Simulation summary

With r²SCAN+rVV10, we obtain for MgPd(110) deposited on NiSi(111) a work of separation of 2.56 J/m2, a shortest distance across the interface of 2.32 angstrom and a contact potential difference Φ(film) − Φ(substrate) of -0.633 eV.
With r²SCAN+rVV10, we obtain for RuGa₂(010) deposited on BaH₂(001), coincidence cell 2 a work of separation of 1.22 J/m2, a shortest distance across the interface of 1.63 angstrom and an interface dipole of 2.69 eV.
With r²SCAN+rVV10, we obtain for Ag(111) deposited on YCu₅(0001) a work of separation of 2.81 J/m2, a shortest distance across the interface of 2.65 angstrom and a contact potential difference Φ(film) − Φ(substrate) of -0.106 eV.
Calculations on BaCl₂(100) deposited on ZnTe(110) with r²SCAN+rVV10 yield a work of separation of 0.397 J/m2, a shortest distance across the interface of 2.41 angstrom and an interface dipole of -0.368 eV.
Calculations on Ag₃AsS₄(010) deposited on YOF(0001) with r²SCAN+rVV10 yield a work of separation of 0.362 J/m2, a shortest distance across the interface of 2.84 angstrom and an interface dipole of 0.0699 eV.
Calculations on AlB2-type YSi₂(101̄0) deposited on Bi₂O₂Se(103) with r²SCAN+rVV10 (remark: this method failed a lab check: work of separation) yield a work of separation of 1.21 J/m2.
With r²SCAN+rVV10, we obtain for R-3m MoB2(10-14) on P42/mnm MoO2(100) a work of separation of 1.87 J/m2, a shortest distance across the interface of 1.46 angstrom and a contact potential difference Φ(film) − Φ(substrate) of -1.38 eV.
Calculations on TaP(103) deposited on hexagonal C(0001) with r²SCAN+rVV10 yield a work of separation of 0.378 J/m2, a shortest distance across the interface of 3.28 angstrom and a contact potential difference Φ(film) − Φ(substrate) of 0.658 eV.